Calculations on MgAl$_4$As$_4$Te in #36 with r²SCAN+rVV10 yield a shear modulus of 32 GPa and a Young's modulus of 84 GPa.
With an optimally tuned hybrid with spin-orbit coupling, we obtain for SrGeN$_2$ in #122 a calculated band gap of 4.2 eV.
Calculations on NaGeSi$_2$As$_3$ in #12 with DFT-HSE06 yield a calculated least direct gap of 1.83 eV.
Calculations on Er8WMo7O24 in P1 with r²SCAN+U yield a formation energy of -3.0 eV per atom.
Calculations on BaZn$_6$Pd$_7$F$_{42}$ in #148 with r²SCAN0 yield a calculated band gap of 5.2 eV.
Calculations on SrSc$_4$Ru$_3$Sb in #129 with DFT-r2SCAN yield a formation energy of -0.8 eV per atom.
With r²SCAN+rVV10, we obtain for TaW$_2$Si$_6$ in #21 a bulk modulus of 226 GPa.
With DFT-r2SCAN, we obtain for CsSc3Ir2Sn in I4/mmm a calculated band gap of 0.0 eV.